Compound; Space group; System; Functional; Remark; Result
hexagonal wurtzite Al0.75Sc0.25N having Be on 18.8% of its cation sites and compensating vacancies on 6.25% of its N sites; -; stress-free, single Al27Sc12Be9N45 special quasirandom structure, collective polarization reversal through the hexagonal-BN-like intermediate; DFT (PBEsol); "the same calculation in r2SCAN+rVV10 missed its lab check; real films switch at far lower fields"; "intrinsic coercive field from the maximum slope of the switching path, forward 9.5 MV/cm; homogeneous-switching coercive field from the path's steepest slope, backward 10.5 MV/cm"
(100) facet of HfF4; -; reaction Hf* + F* + Zn(C2H5)2(g) → Hf(C2H5)* + ZnF(C2H5)(g) at a top Hf atom (originally bonded to 6 F), 1.52 nm² slab cell; ωB97M-V//r2SCAN+rVV10; not checked against measurements; ligand uptake energy (negative = exothermic) 0.88 eV
bare Mo(110); -; "reaction Mo(PhEt)2 → C16H19Mo* + H* (by C-H scission; Mo(PhEt)2 = bis(ethylbenzene)molybdenum) at a full inhibitor layer of bis(dimethylamino)dimethylsilane (bound by SiMe2(NMe2)2 → SiC6H17N2* + ½ H2; 2.0 per nm²), 1.54 nm² cell, gas at 10 Pa"; transition-state theory on optB88-vdW//r2SCAN+rVV10; "not checked against measurements; the inhibitors move aside, over an unknown barrier; with estimated vibrations"; "Arrhenius parameter E_a for the rate constant from the adsorbed state at 250 °C 1.24 eV; decadic logarithm of the rate coefficient in s⁻¹ for reaction out of the adsorbed state at 250 °C 0.5; log10 of the reverse rate constant in s⁻¹ at 250 °C 3.8"
amorphous phase of In-Ga-Zn-O with 1:1:4 cation stoichiometry; -; "O atom (bonded to 1 Ga and 2 Zn; 2.83 Å from the defect) at an O vacancy holding two H (charge 0; as two H on metals; the missing O was bonded to 1 In and 3 Zn; nearest metals Zn at 1.9 Å, Zn at 2.1 Å, Zn at 2.3 Å, In at 2.6 Å and Zn at 3.1 Å)"; LAK on r2SCAN geometries; "such values missed their lab check; a learned potential made the glass"; ¹⁷O NMR quadrupolar coupling parameter C_Q 3.68 MHz
wurtzite GaN; P63mc; As on N's site next to P on N's site, charge +2, atom: As with 4 Ga at 2.31 to 2.52 Å and 1 P at 2.46 Å, part of the defect; PBEsol ΔSCF on r2SCAN geometries; "such values missed their lab check; less sure, as charge may have moved towards the hole"; As 3d core-level binding energy shift relative to substitutional As on the Ga site in charge state +2 -2.85 eV
amorphous InGaZnO4 of low density (5.24 g/cm³); -; "O atom (bonded to 1 In and 2 Ga; 3.87 Å from the defect) at interstitial H (charge -1; as a hydroxyl; nearest metals Zn at 2.5 Å, In at 2.7 Å, In at 2.7 Å, Zn at 3.1 Å and In at 3.3 Å)"; HSE06 on r2SCAN geometries; "such values missed their lab check; a learned potential made the glass; it may ionize in a larger cell; metals trap two of the electrons, and in HSE06 such forms are almost never as stable as charge +1; includes a lasting rearrangement of the glass"; ¹⁷O NMR quadrupolar coupling parameter C_Q 5.06 MHz
Si0.5Ge0.5(100)-(2×1), with one Cl on each dimer atom; -; etch step (*Si)2(*SiCl)GeCl + Cl(g) → Ge-Cl-Si, with the radical bridging the two atoms whose bond has parted (Cl• breaking the Ge-Si dimer bond, from the Ge side), at a site where one Ge atom starts bonded to Cl at 2.16, Si at 2.40, Si at 2.41, Si at 2.46 Å, 1.22 nm² cell; rev-vdW-DF2//r2SCAN+rVV10; "not checked against measurements; one random arrangement of the alloy; without the halogen atom's spin-orbit coupling"; pre-reaction adsorption energy, negative for a bound state -0.37 eV
amorphous As2Se3; -; reaction As-As + H2O → As-OH + H-As of one molecule with one As-As bond, lowest found in a search over such bonds; r2SCAN+rVV10; "this method missed its lab check on reaction energies; a learned potential made the glass"; ΔE_r with respect to the isolated gas molecule and the empty glass host (exothermic if < 0) 0.28 eV
pristine Ru(0001); -; "reaction [C5H14NSi]* + SiH2(NEt2)2 → NEt2* + [C5H14NSi]SiH2(NEt2)* (SiH2(NEt2)2 = bis(diethylamino)silane) at a full inhibitor layer of (dimethylamino)trimethylsilane (bound by SiMe3(NMe2) → SiC5H14N* + ½ H2; 1.9 per nm²), 1.57 nm² supercell, gas pressure 10 Pa"; transition-state theory on rev-vdW-DF2//r2SCAN+rVV10; "not checked against measurements; from a constrained structure, not a true saddle; with estimated vibrations"; decadic logarithm of the rate coefficient in s⁻¹ for reaction out of the adsorbed state at 250 °C -21.5
ferroelectric orthorhombic (Pca2_1) Hf0.5Zr0.5O2(111) sandwiched between short-circuited Pt(111) electrodes; -; single-domain ordered-alloy film of 4 cation layers, abrupt interfaces, fcc-Pt coherently strained to the film, cubic fluorite as the polarization reference; r2SCAN+rVV10; "not checked against measurements; rough, as the film has no bulk-like middle; an electrode reconstructed"; "out-of-plane polarization change ΔP_z from cubic fluorite to the film-center structure at zero field 32.4 μC/cm2; out-of-plane lattice strain in the center of the film relative to bulk under the same in-plane strain 0.0 %"
α-quartz silica; -; As_Si–O_i complex, charge 0, spin 1/2, about C1 symmetry, nucleus: Si with 4 O at 1.60 to 1.61 Å, 3.57 Å from the atom with the most spin; DD-PBE0 on HSE06 geometries; -; ∫(ρ↑ − ρ↓) dV over the atom's Voronoi cell 0.000 electrons
Ge:B (Fd-3m, [B] = 3.4×10²⁰ cm⁻³, 0.781% of Ge sites); -; periodic neutral impurities, r2SCAN lattice of the undoped host, spin-orbit coupling neglected, conduction band minimum taken at the L point; TASK on r2SCAN geometries; not checked against measurements; free-hole density normalized to the dopant density (p/N_dop) 1
the reaction SiHCH3* → SiCH3* + H* on Co(0001); -; -; r2SCAN+rVV10//rev-vdW-DF2; the same calculation in rev-vdW-DF2 missed its lab check; E_TS − E_IS, with the adsorbed reactant as initial state 0.00 eV
two-dimensional GeS monolayer with the SnS-type lattice; -; subjected to -2% biaxial strain, after structural optimization of a polar input geometry; r2SCAN+rVV10; not checked against measurements; "in-plane 2D stress along armchair (negative if compressive) -0.89 N/m; 2D normal stress along the zigzag axis (tension positive, compression negative) -1.64 N/m"
an isolated pair of neutral Ti and Xe atoms; -; lowest electronic state found, spin-unrestricted; scalar-relativistic r2SCAN; -; "number of unpaired electrons (n_α − n_β) at r = 0.8 Å 2; number of unpaired electrons (n_α − n_β) at r = 0.9 Å 2; number of unpaired electrons (n_α − n_β) at r = 1 Å 2; number of unpaired electrons (n_α − n_β) at r = 1.1 Å 4; number of unpaired electrons (n_α − n_β) at r = 1.2 Å 4; number of unpaired electrons (n_α − n_β) at r = 1.3 Å 4"
cubic BAs; F-43m; La on B's site; HSE06 hybrid DFT; not converged with the cell's size; luminescence band width at 300 K for capture of an electron by the defect with charge +1 0.22 eV
amorphous GaZnO_x (Ga/Zn = 1/1); -; "O atom (bonded to 1 Ga and 3 Zn; 2.89 Å from the defect) at an O vacancy holding one H (charge +1; as H on metal; the missing O was bonded to 3 Ga; nearest metals Ga at 1.7 Å, Ga at 2.0 Å, Ga at 2.7 Å, Zn at 3.2 Å and Zn at 3.2 Å)"; r2SCAN meta-GGA; "not checked against measurements; a learned potential made the glass; without the cell's charged background, about 0.2 eV higher per unit of positive charge; with the core hole its sign may differ"; "O 1s XPS binding energy shift (initial-state approximation) referenced to the mean of all O sites in the defect-free film 0.49 eV; initial-state oxygen 1s core-electron binding energy minus that of the same atom without the defect 0.10 eV"
CH2NH adsorbed on Si-terminated PtSi(011) (axes b < a < c); -; -; r2SCAN+rVV10//rev-vdW-DF2; the same calculation in rev-vdW-DF2 missed its lab check on binding energies; "harmonic Gibbs free energy of adsorption at 10 Pa and 200 °C -1.04 eV; harmonic Gibbs free energy of adsorption at 10 Pa and 300 °C -0.78 eV; harmonic Gibbs free energy of adsorption at 10 Pa and 400 °C -0.52 eV"
m-zirconia; -; H_i–H_i complex, charge -1, spin 1/2, about C1 symmetry, nucleus: Zr with 7 O at 2.04 to 2.31 Å, 4.01 Å from the atom with the most spin; PBEsol on HSE06 geometries; "hardly checked against measurements for such a metal; this charge is never the stable one; the orbital term is left out, and may be large; the isotropic part lacks core polarization"; ⁹¹Zr dipolar hyperfine term T (A∥ = a_iso + 2T) 1.14 MHz
Ag/AlN(10-10) (single adatom, bare surface); -; -; transition-state theory on rev-vdW-DF2 with r2SCAN+rVV10's prefactor; the same calculation in r2SCAN+rVV10 missed its lab check on barriers; "jump rate per path in the next-easiest direction after the easiest at 25 °C 18000 s⁻¹; jump rate per path in the next-easiest direction after the easiest at 100 °C 830000 s⁻¹; jump rate per path in the next-easiest direction after the easiest at 250 °C 6.7e+07 s⁻¹; jump rate per path in the next-easiest direction after the easiest at 400 °C 7.6e+08 s⁻¹"
amorphous GaZnO_x (Ga/Zn = 1/2); -; O atom (bonded to 1 Ga and 3 Zn at 1.90 to 2.24 Å), pristine structure from quench run 2; LAK on r2SCAN geometries; "such values missed their lab check; a learned potential made the glass"; ¹⁷O NMR quadrupolar coupling parameter C_Q -2.44 MHz
the gas-phase dissociative electron attachment e⁻ + InMe(NEtMe) → InMe + NEtMe⁻; -; -; PBE0-D3(BJ)//ωB97X-D3(BJ); not checked against measurements; E_th (thermochemical, 0 K) 0.53 eV
the reaction CH3CH2CH2C* → CH3CH2CHC* + H* on Si-terminated hexagonal MoSi2(10-11); -; -; RPBE//rev-vdW-DF2; -; E_TS − E_IS, with the adsorbed reactant as initial state 0.54 eV
Ca-substituted Ruddlesden-Popper Sr2TiO4 (2 Ca on Sr sites per 4 f.u.); -; lowest-energy arrangement identified, zero stress, space group Cm (No. 8); DFT (PBEsol); "not checked against measurements; its symmetry isn't settled"; "wavenumber of the lowest-lying optic mode at the Brillouin-zone centre (28-atom cell, no LO–TO splitting) 28 1/cm; highest Γ-point optical phonon frequency (28-atom cell, without LO-TO splitting) 814 1/cm"
Al(CH3CH(CH2)CH3)Br2 on the Al/Sc-terminated Al3Sc(111) surface; -; -; optB88-vdW//rev-vdW-DF2; the same calculation in rev-vdW-DF2 missed its lab check on binding energies; "harmonic Gibbs free energy of adsorption at 10 Pa and 200 °C -0.82 eV; harmonic Gibbs free energy of adsorption at 10 Pa and 300 °C -0.54 eV; harmonic Gibbs free energy of adsorption at 10 Pa and 400 °C -0.26 eV"
sinoite (disilicon dinitride oxide); -; V_Si, total spin moment of 0 μB in the -2 charge state and 1 μB in the -3 charge state, with a metastable structure in the -2 charge state; DD-r2SCAN; -; "(2-/3-) thermodynamic transition level above the valence band edge 4.07 eV; (2-/3-) thermodynamic transition level below the conduction band edge 3.97 eV"
otherwise clean GaAs(111)A-2×2; -; reaction H* + H* → H2(g) (recombinative desorption) at two bonded surface atoms (Ga-H and As-H), in-plane supercell area 1.66 nm²; HSE06-D3(BJ)//r2SCAN+rVV10; "r2SCAN+rVV10 missed its lab check on barriers; a higher saddle may lie on the way"; "activation energy 1.37 eV; backward barrier from the adsorbed products 1.51 eV"
the gas-phase silylation Ta(N(CH3)2)5 + SiH4 → Ta(N(CH3)2)4(SiH3) + HN(CH3)2; -; -; ωB97X-D3(BJ); -; "S(products) − S(reactants) at 298 K and 1 bar 46.0 J/(mol K); change in zero-point energy on reaction 10.2 kJ/mol"
MgO; Fm-3m; vacancy of Mg, charge +2, spin 2, about D4h symmetry, nucleus: Mg with 6 O at 2.06 to 2.11 Å, 4.74 Å from the atom with the most spin, mean of 2 alike; HSE06 hybrid DFT; "HSE06, which gave the structure, may spread the hole too far; the isotropic part lacks core polarization"; "smallest-magnitude principal value of the ²⁵Mg hyperfine tensor 0.25 MHz; magnesium-25 hyperfine interaction along the principal axis of second-strongest coupling 0.56 MHz; largest-magnitude principal value of the ²⁵Mg hyperfine tensor 0.56 MHz"
wurtzite AlN with Gd on 16.7% of the cation sites; -; (0001) film at +3% biaxial strain, one quasi-random Al40Gd8N48 cell, single domain; r2SCAN meta-GGA; the same calculation in r2SCAN+rVV10 missed its lab check; out-of-plane d33,f of a substrate-clamped film 8.29 pm/V
gas-phase reaction MoMeCl5 → MoCl5 + Me; -; -; a collision-limit estimate on ωB97M-V//PBE0-D3(BJ); "not checked against measurements; at the collision or kT/h limit"; "upper bound on log10(k∞/s⁻¹) at 200 °C 13.0; upper bound on log10(k∞/s⁻¹) at 300 °C 13.1"
amorphous phase of In-Ga-Zn-O with 4:2:3 cation stoichiometry; -; O atom (bonded to 1 In, 1 Ga and 1 Zn at 1.85 to 2.19 Å), pristine structure from quench run 3; r2SCAN with semicore states; "such values missed their lab check; a learned potential made the glass"; ¹⁷O NMR quadrupolar coupling parameter C_Q 5.65 MHz